{"formula": "w-AlN with 18.8% Hf and 6.25% compensating vacancies on the cation sublattice", "case": "stress-free, Al36Hf9N48 SQS supercell, one configuration, monodomain", "xc": "r²SCAN", "remark": "not checked against measurements", "piezoelectric coefficient e33 [C m⁻²]": 2.91, "piezoelectric coefficient e31 [C m⁻²]": -0.44, "piezoelectric coefficient e15 [C m⁻²]": -0.29, "effective thin-film piezoelectric coefficient e31,f [C m⁻²]": -1.81}
{"formula": "wurtzite AlN containing 20.8 at.% boron relative to total cations", "case": "stress-free, Al38B10N48 SQS supercell, one configuration, monodomain", "xc": "LDA", "remark": "not checked against measurements", "piezoelectric coefficient e33 [C m⁻²]": 1.34, "piezoelectric coefficient e31 [C m⁻²]": -0.53, "piezoelectric coefficient e15 [C m⁻²]": -0.24, "effective thin-film piezoelectric coefficient e31,f [C m⁻²]": -0.94}
{"formula": "wurtzite GaN containing 33.3 at.% yttrium relative to total cations", "case": "(0001)-oriented film at 0% biaxial strain, single Ga32Y16N48 special quasirandom structure, monodomain", "xc": "LDA", "remark": "not checked against measurements", "piezoelectric coefficient e33 [C m⁻²]": 1.99, "piezoelectric coefficient e31 [C m⁻²]": -0.73, "piezoelectric coefficient e15 [C m⁻²]": -0.39, "effective thin-film piezoelectric coefficient e31,f [C m⁻²]": -1.87}
{"formula": "Zn/Ti co-substituted wurtzite AlN with cation-site fractions of 8.33% Zn and 8.33% Ti", "case": "(0001)-oriented film at +3% biaxial strain, single Al40Zn4Ti4N48 special quasirandom structure, monodomain", "xc": "r2SCAN+rVV10", "remark": "not checked against measurements", "piezoelectric coefficient e33 [C m⁻²]": 2.54, "piezoelectric coefficient e31 [C m⁻²]": -0.40, "piezoelectric coefficient e15 [C m⁻²]": -0.08, "effective thin-film piezoelectric coefficient e31,f [C m⁻²]": -1.57}
{"formula": "wurtzite GaN containing 4.17 at.% boron relative to total cations", "case": "(0001)-oriented film at +2% biaxial strain, single Ga46B2N48 special quasirandom structure, monodomain", "xc": "LDA", "remark": "not checked against measurements", "piezoelectric coefficient e33 [C m⁻²]": 1.02, "piezoelectric coefficient e31 [C m⁻²]": -0.26, "piezoelectric coefficient e15 [C m⁻²]": -0.19, "effective thin-film piezoelectric coefficient e31,f [C m⁻²]": -0.51}
{"formula": "w-Al0.67Sc0.33N:(Si,C) with Si substituting 8.33% of cations and C substituting 8.33% of anions", "case": "stress-free, Al28Sc16Si4C4N44 SQS supercell, one configuration, monodomain", "xc": "r2SCAN+rVV10", "remark": "not checked against measurements", "piezoelectric coefficient e33 [C m⁻²]": 2.78, "piezoelectric coefficient e31 [C m⁻²]": -0.79, "piezoelectric coefficient e15 [C m⁻²]": -0.22, "effective thin-film piezoelectric coefficient e31,f [C m⁻²]": -2.52}
{"formula": "polar orthorhombic (Pca21) HfO2 with Pr on 6.25% of the cation sites and compensating vacancies on 1.56% of the O sites", "case": "stress-free, one quasi-random Hf30Pr2O63 cell, single domain, axis 1 the long one and 3 along the polarization as counted from fluorite", "xc": "GGA-PBEsol", "remark": "not checked against measurements", "piezoelectric coefficient e33 [C m⁻²]": -1.43, "piezoelectric coefficient e31 [C m⁻²]": -1.51, "piezoelectric coefficient e32 [C m⁻²]": -1.46, "piezoelectric coefficient e15 [C m⁻²]": -0.26, "piezoelectric coefficient e24 [C m⁻²]": 0.63}
{"formula": "polar orthorhombic (Pca21) HfO2 with Sc on 6.25% of the cation sites and compensating vacancies on 1.56% of the O sites", "case": "no applied stress, random alloy modelled by one Hf30Sc2O63 SQS, single-domain, axis convention: 1 the longest axis, 3 parallel to P on the fluorite-referenced branch", "xc": "HSE06", "remark": "not checked against measurements", "piezoelectric coefficient e33 [C m⁻²]": -1.15, "piezoelectric coefficient e31 [C m⁻²]": -1.65, "piezoelectric coefficient e32 [C m⁻²]": -1.30, "piezoelectric coefficient e15 [C m⁻²]": -0.27, "piezoelectric coefficient e24 [C m⁻²]": 0.52}
{"formula": "wurtzite Al0.83Sc0.17N with In on 12.5% of the cation sites", "case": "stress-free, one quasi-random Al34Sc8In6N48 cell, single domain", "xc": "r²SCAN", "remark": "not checked against measurements", "piezoelectric coefficient e33 [C m⁻²]": 1.73, "piezoelectric coefficient e31 [C m⁻²]": -0.63, "piezoelectric coefficient e15 [C m⁻²]": -0.31, "effective thin-film piezoelectric coefficient e31,f [C m⁻²]": -1.37}
{"formula": "wurtzite Ga0.75Sc0.25N containing 16.7 at.% aluminum relative to total cations", "case": "stress-free, Ga28Sc12Al8N48 SQS supercell, one configuration, monodomain", "xc": "HSE06", "remark": "not checked against measurements", "piezoelectric coefficient e33 [C m⁻²]": 1.62, "piezoelectric coefficient e31 [C m⁻²]": -0.53, "piezoelectric coefficient e15 [C m⁻²]": -0.26, "effective thin-film piezoelectric coefficient e31,f [C m⁻²]": -1.26}
{"formula": "orthorhombic Pca2_1 HfO2 with La and Al on 3.12% and 3.12% of the cation sites and compensating V_O on 1.56% of the O sites", "case": "no applied stress, random alloy modelled by one Hf30LaAlO63 SQS, single-domain, axis convention: 1 the longest axis, 3 parallel to P on the fluorite-referenced branch", "xc": "r2SCAN+rVV10", "remark": "not checked against measurements", "piezoelectric coefficient e33 [C m⁻²]": -1.59, "piezoelectric coefficient e31 [C m⁻²]": -1.41, "piezoelectric coefficient e32 [C m⁻²]": -1.59, "piezoelectric coefficient e15 [C m⁻²]": -0.22, "piezoelectric coefficient e24 [C m⁻²]": 0.49}
{"formula": "wurtzite Al0.83Sc0.17N with Lu on 12.5% of the cation sites", "case": "stress-free, one quasi-random Al34Sc8Lu6N48 cell, single domain", "xc": "r2SCAN+rVV10", "remark": "not checked against measurements", "piezoelectric coefficient e33 [C m⁻²]": 2.30, "piezoelectric coefficient e31 [C m⁻²]": -0.74, "piezoelectric coefficient e15 [C m⁻²]": -0.26, "effective thin-film piezoelectric coefficient e31,f [C m⁻²]": -2.05}
{"formula": "polar orthorhombic (Pca21) Hf0.5Zr0.5O2 with Al on 6.25% of the cation sites and Ta on 6.25% of the cation sites", "case": "no applied stress, random alloy modelled by one Hf14Zr14Al2Ta2O64 SQS, single-domain, axis convention: 1 the longest axis, 3 parallel to P on the fluorite-referenced branch", "xc": "r2SCAN+rVV10", "remark": "not checked against measurements", "piezoelectric coefficient e33 [C m⁻²]": -1.70, "piezoelectric coefficient e31 [C m⁻²]": -2.40, "piezoelectric coefficient e32 [C m⁻²]": -1.83, "piezoelectric coefficient e15 [C m⁻²]": -0.40, "piezoelectric coefficient e24 [C m⁻²]": 0.74}
{"formula": "polar orthorhombic (Pca21) ZrO2 with Gd on 6.25% of the cation sites and compensating vacancies on 1.56% of the O sites", "case": "coherently strained (001) film, +2% biaxial, disorder represented by one Zr30Gd2O63 quasirandom cell, single ferroelectric domain, 1-axis long, 3-axis parallel to the fluorite-referenced polarization", "xc": "r²SCAN", "remark": "not checked against measurements", "piezoelectric coefficient e33 [C m⁻²]": -1.75, "piezoelectric coefficient e31 [C m⁻²]": -2.78, "piezoelectric coefficient e32 [C m⁻²]": -1.99, "piezoelectric coefficient e15 [C m⁻²]": -0.42, "piezoelectric coefficient e24 [C m⁻²]": 0.65}
{"formula": "polar orthorhombic (Pca21) HfO2 with La on 18.8% of the cation sites and compensating vacancies on 4.69% of the O sites", "case": "no applied stress, random alloy modelled by one Hf26La6O61 SQS, single-domain, axis convention: 1 the longest axis, 3 parallel to P on the fluorite-referenced branch", "xc": "r2SCAN+rVV10", "remark": "not checked against measurements; the polar phase is strongly distorted", "piezoelectric coefficient e33 [C m⁻²]": -0.89, "piezoelectric coefficient e31 [C m⁻²]": -0.96, "piezoelectric coefficient e32 [C m⁻²]": -0.68, "piezoelectric coefficient e15 [C m⁻²]": 0.11, "piezoelectric coefficient e24 [C m⁻²]": 0.41}
{"formula": "orthorhombic Pca2_1 Hf0.5Zr0.5O2 with La and Al on 3.12% and 3.12% of the cation sites and compensating V_O on 1.56% of the O sites", "case": "no applied stress, random alloy modelled by one Hf15Zr15LaAlO63 SQS, single-domain, axis convention: 1 the longest axis, 3 parallel to P on the fluorite-referenced branch", "xc": "GGA-PBEsol", "remark": "not checked against measurements", "piezoelectric coefficient e33 [C m⁻²]": -1.56, "piezoelectric coefficient e31 [C m⁻²]": -1.34, "piezoelectric coefficient e32 [C m⁻²]": -1.64, "piezoelectric coefficient e15 [C m⁻²]": -0.19, "piezoelectric coefficient e24 [C m⁻²]": 0.58}